DFT results

- Mg4TiSiO8 (No. 216): MACE-MPA-0 (machine-learned potential) V/N 10.3 Å3/atom
- TaNbWC3 (No. 156), -1% biaxial strain in the (0001) plane: DFT (PBE) V/N 10.8 Å3/atom